Crystal, Case, Functional, Remark, "Zn 1s binding energy shift without final-state effects, relative to the Zn average in the defect-free film [eV]", "Zn 1s BE shift (initial state only, same atom, defective minus pristine) [eV]"
amorphous Ga-Zn oxide (Ga:Zn = 5:1), "Zn atom (bonded to 4 O; 3.49 Å from the defect) at an O vacancy holding one H (charge +1; as H on metal; the missing O was bonded to 2 Ga and 1 Zn; nearest metals Ga at 1.7 Å, Zn at 2.0 Å, Ga at 2.5 Å, Ga at 2.8 Å and Ga at 3.2 Å)", r2SCAN, "not checked against measurements; a learned potential made the glass; without the cell's charged background, about 0.2 eV higher per unit of positive charge; with the core hole its sign may differ", 0.54, -0.16